rev-vdW-DF2 + harmonic transition-state theory gives N diffusion into the stepped Ir(211) surface (1.4 N/nm², most stable surface site → most stable subsurface site within the top 2.15 Å) a decimal logarithm of the rate constant k in reciprocal seconds at 200 °C of -12.8, a decimal logarithm of the rate constant k in reciprocal seconds at 300 °C of -8.3 and a decimal logarithm of the rate constant k in reciprocal seconds at 400 °C of -5.2. DD-PBE0 predicts that Cl occupying the oxygen site in amorphous 5:1:6 In-Ga-Zn oxide (remark: a learned potential made the glass; not checked against measurements) has a standard deviation across sites of the reaction energy ΔE for V_O (q = 0) + ½Cl2 → filled vacancy (q = +1) at EF = E_CBM of 0.53 eV and a standard deviation across sites of the reaction energy ΔE for V_O (q = +2) + ½Cl2 → filled vacancy (q = +1) at EF = E_CBM of 0.28 eV. HSE06 on r2SCAN+rVV10 geometries gives a 5-layer stack of BN in Ab Ca Ab Ba Ac stacking (stacking listed bottom to top, anions in uppercase) (remark: not checked against measurements) a valence band edge vs. the vacuum level above the top surface (at 0.95 of the way along Γ→K) of -6.435 eV, a proportion of the valence-band-edge state localised in layer 1 from the bottom of 16 %, a proportion of the valence-band-edge state localised in layer 2 from the bottom of 75 %, a proportion of the valence-band-edge state localised in layer 3 from the bottom of 8 %, a proportion of the valence-band-edge state localised in layer 4 from the bottom of 1 % and a proportion of the valence-band-edge state localised in layer 5 from the bottom of 0.00 %. DFT-HSE06 predicts that a Cu-on-Ti substitution in tetragonal barium titanate (each chemical potential set to the energy per atom of the pure element) (remark: the perfect host is probably unstable at 0 K; a hybrid suits this metal reservoir poorly; not checked against measurements) has a defect formation enthalpy with the Fermi energy at midgap of 8.25 eV, a defect charge state q (EF at midgap) of -2 e, a defect formation energy at the valence band maximum (q = -1) of 11.11 eV, a defect formation energy at the valence band maximum (q = -2) of 11.61 eV and a defect formation energy at the valence band maximum (q = -3) of 14.34 eV. r2SCAN ΔSCF on r2SCAN+rVV10 geometries predicts that an N atom (in C6H16NSi; bonded to 2 C and Si) of reacted SiH3(NiPr2) (split into C6H16NSi (on O) and H (on Hf)) on bare monoclinic HfO2(-111) (coverage 0.76 per nm²) (remark: its lab check passed, but had no case like this; other products may be lower) has an EB(N 1s) (adsorbate-free surface E_vac = 0, calibrated to one experimental line) of 403.60 eV. r2SCAN-D4//ωB97X-D3(BJ) gives the gas-phase dissociative ionization e⁻ + APTES → CH3CH2OSi(OCH2CH3)CH2CH2CH2NH2⁺ (rearranged) + OEt + 2 e⁻ (parent molecule: (3-aminopropyl)triethoxysilane) (remark: not checked against measurements; a structure keeps a stray imaginary mode) a 0 K thermochemical threshold energy of 8.60 eV. DFT-r2SCAN predicts that interstitial Ga in organosilicate glass (SiCOH) with a CH3/Si ratio of 2/3 (charge state 0, averaged over the lowest-energy site in each cell) (remark: this method missed its lab check; the glass is a bond-switching model) has a NN distance around Ga of 2.81 Å. r2SCAN+SOC gives inverse perovskite CInTi3 (r2SCAN-optimized geometry) an average carrier speed at the Fermi level of 2.78 ×10⁵ m/s. r2SCAN + Landauer transport gives the hcp Ru(0001) / Zr-terminated CrB-type ZrSi(010) junction (listed from the bottom up, matched at 15:7 surface cells, strained by up to 2.1%, each crystal's close-packed rows turned from the last one's by 5°) (remark: this method missed its lab check on sharp joins of pure metals; an idealized interface) a resistance-area product of 3.38 fΩ m², a mean electron reflection probability for incidence from the lower Ru of 88.5 %, an averaged electron reflection probability from the overlying ZrSi side of 41.2 % and a conductance per area from the Landauer formula of 0.1918 ×10¹⁵ S/m². DD-r2SCAN + one-dimensional multiphonon theory with HSE06 coupling predicts that a vacancy of Ge in zinc-blende SiGe (F-43m) (an ordered alloy, net spin 1 μB at charge -1 and 2 μB at charge -2) (remark: the same atoms are lower as another defect; the spin is unsure; from an extrapolated curve; other routes probably dominate; such values missed their lab check badly, and real capture can be far faster) has a σp(T = 300 K) for direct multiphonon capture of a hole at a defect of charge -2 of 3e-23 cm². r2SCAN + Boltzmann transport with a constant relaxation time predicts that hexagonal LuNiP (P6_3/mmc) (r2SCAN-optimized geometry) (remark: this method missed its lab check on Hall coefficients for a constant mean free path) has an ordinary low-field Hall coefficient RH for B ∥ a at 295 K (negative for electrons) of -1.36 ×10⁻¹⁰ m³/C, a weak-field ordinary Hall constant at 295 K for a c-axis field (positive if hole-like) of 9.15 ×10⁻¹⁰ m³/C and a directional mean of the ordinary Hall coefficient for ωcτ ≪ 1 at 295 K (RH < 0 for electrons) of 2.14 ×10⁻¹⁰ m³/C. DFT-r2SCAN gives an O atom (neighbours Ga at 1.84 Å (which has 4 O), Ga at 1.85 Å (4 O), In at 2.20 Å (4 O); 3.03 Å from the defect) at an O vacancy (charge +1; the missing O was bonded to 1 In and 2 Ga; nearest metals Ga at 1.7 Å, In at 2.1 Å, Ga at 2.5 Å, In at 3.1 Å and Ga at 3.6 Å) in a-InGaO (In:Ga = 1:2) (remark: a learned potential made the glass; this form is never the stable one in HSE06) a s-channel spin population in the atom's projector augmented-wave sphere of 0.009 electrons and a p-projected spin density integrated over the atomic PAW sphere of 0.065 electrons. B3LYP-D4/C-PCM with 12 explicit outer waters gives [TiO(NO3)(OH)(H2O)3] in aqueous solution (octahedral, singlet, ligand bound by 1 O; ligand, in any protonation state: nitrate) an average Ti–O(ligand) bond length of 2.233 Å, an average Ti=O bond length of 1.652 Å, an average Ti–OH bond length of 1.860 Å, an average Ti–OH₂ bond length of 2.221 Å, a nHB donated to outer-shell waters of 6 and a nHB accepted from outer-shell waters of 5. PBEsol ΔSCF on r2SCAN geometries predicts that an Y-on-Ga substitution in CuAu-I ordered In0.5Ga0.5As (In and Ga in alternate (001) planes (the real alloy is mostly random), charge 0, atom: As with 1 Ga at 2.44 Å, 2 In at 2.61 Å and 1 Y at 2.75 Å, 2.7 Å from the defect) (remark: such values missed their lab check; one k-point can split like atoms by about 0.3 eV) has an As 3d XPS chemical shift relative to the defect-free host of -0.33 eV. DFT-r2SCAN gives an O atom (neighbours In at 2.09 Å (which has 3 O), In at 2.20 Å (5 O), In at 2.30 Å (6 O); 3.23 Å from the defect) at an O vacancy (charge 0; the missing O was bonded to 3 In and 1 Ga; nearest metals In at 1.5 Å, In at 2.1 Å, In at 2.4 Å, Ga at 2.8 Å and In at 3.7 Å) in amorphous InGaZnO4 generated with a cooling rate of 270 K/ps (remark: such values missed their lab check; a learned potential made the glass) a C_Q (e²qQ/h) of ¹⁷O of 4.59 MHz and an electric field gradient asymmetry parameter of 0.82. a collision-limit estimate on PBE0-D3(BJ) predicts that the gas-phase reaction SnCl3(hmds) → SnCl3 + hmds (hmds: bis(trimethylsilyl)amido) (remark: not checked against measurements) has a log10 k∞ (s⁻¹), upper bound, 200 °C of -13.6, a log10 k∞ (s⁻¹), upper bound, 300 °C of -7.5 and a log10 k∞ (s⁻¹), upper bound, 400 °C of -3.3.